First-principles data

When Ni6Ge2Si [P-62m] is calculated with PBEsol, the lattice parameter a is 6.421 Å and the c is 2.841 Å. When a neutral vacancy on the Co sublattice (VCo) (next to 8 Co, 2 Nb, 1 Ta and 1 W) in TaNbW2Co12 [P3m1] (48 atoms per supercell) is calculated with SOGGA, the density of states N(E) averaged over approximately E_F ± 0.4 eV is 0.965 states/eV per atom, the spin polarization near E_F is -6.99 %, the total magnetic moment per cell is 5.687 Bohr magnetons and the largest local spin magnetic moment μ_spin is 0.481 Bohr magnetons. We ran HSE06 on a neutral vacancy on the Se sublattice (VSe) (site 2 of 3) in Sc5TeSe5 [P-1] (33 atoms per supercell) and found that its density of states N(E) averaged over approximately E_F ± 0.4 eV is 0.365 states/eV per atom. When a Ce-on-Mo substitution (CeMo) (site 1 of 2) in MoN [P63/mmc] (1 in every 16 substituted) is calculated with BEEF-vdW, the density of states N(E) averaged over approximately E_F ± 0.4 eV is 0.428 states/eV per atom. We ran HSEsol on the (100) RhAu4 surface [I4/m] (d_slab = 9.5 Å) and found that its density of states N(E) averaged over approximately E_F ± 0.2 eV is 0.519 states/eV per atom. We ran PBEsol+D3(BJ) on a Te-on-Cl substitution (TeCl) in RbGeF2Cl [P21/m] (1 in every 6 substituted) (remark: doubtful: it includes the strain energy of another functional's geometry) and found that its substitution energy is 2.94 eV. When In2GaAs2Sb [I-4m2] is calculated with PBEsol, the volume per atom is 28.3 Å³/atom. We ran PBEsol on an Y-on-Cd substitution (YCd) in Cu2CdGeTe4 [I-42m] (1 in every 4 substituted) and found that its theoretical HOMO-LUMO energy gap ΔE_HL is 0.000 eV and its theoretical largest spacing between adjacent energy levels near the Fermi level is 0.215 eV.